DFT results

antipolar o-ZrO$_2$ (Pbca) with 3.12% Ca cation substitution compensated by 1.56% vacancies on the O sublattice (0% biaxial strain relative to the polar phase's (111) plane, lowest-energy orientation for this phase, one Zr$_{31}$CaO$_{63}$ SQS cell) was studied in DFT (r2SCAN) (remark: not checked against measurements), where its shortest pseudocubic lattice parameter equals 5.062 angstrom, its b$_{pc}$ (a$_{pc}$ ≤ b$_{pc}$ ≤ c$_{pc}$) equals 5.119 angstrom and its maximum pseudocubic lattice parameter equals 5.283 angstrom.
Within r2SCAN+rVV10, antipolar orthorhombic (Pbca) HfO2 with Ce on 12.5% of the cation sites, with the dopants clustered on neighbouring sites (supercell of Hf$_{28}$Ce$_4$O$_{64}$, σ$_{ij}$ = 0 for all components) is found to have a shortest pseudocubic lattice parameter of 5.051 angstrom, a b$_{pc}$ (a$_{pc}$ ≤ b$_{pc}$ ≤ c$_{pc}$) of 5.103 angstrom and a maximum pseudocubic lattice parameter of 5.257 angstrom.
Within DFT (LDA), antipolar Pbca-ZrO$_2$ with 1.56% O-site vacancies that are not charge-compensated (supercell of Zr$_{32}$O$_{63}$, σ$_{ij}$ = 0 for all components) (remark: not checked against measurements) is found to have a shortest pseudocubic lattice parameter of 4.987 angstrom, a b$_{pc}$ (a$_{pc}$ ≤ b$_{pc}$ ≤ c$_{pc}$) of 5.020 angstrom and a maximum pseudocubic lattice parameter of 5.212 angstrom.
Within DFT (PBEsol), polar orthorhombic (Pca21) Hf0.5Zr0.5O2 with Sc on 6.25% of the cation sites and compensating vacancies on 1.56% of the O sites (clamped to the polar phase's (001) plane at +3% biaxial strain, in its own lowest orientation, one quasi-random Hf15Zr15Sc2O63 cell) (remark: not checked against measurements) is found to have a shortest pseudocubic lattice parameter of 4.942 angstrom, a b$_{pc}$ (a$_{pc}$ ≤ b$_{pc}$ ≤ c$_{pc}$) of 5.185 angstrom and a maximum pseudocubic lattice parameter of 5.390 angstrom.